Calculated properties

monoclinic PbSn2Cl6 in P21/c
functional: r²SCAN+rVV10
E_hull: 32 meV per atom
cohesive energy: 3.26 eV/atom
theoretical density: 4.47 g cm⁻³
ΔHf (incl. SOC): -1.227 eV/atom

tetragonal Zr5Ge3 in I4/mcm
functional: r2SCAN
average QTAIM atomic volume of Zr: 17.3 Å³
average QTAIM atomic volume of Ge: 24.0 Å³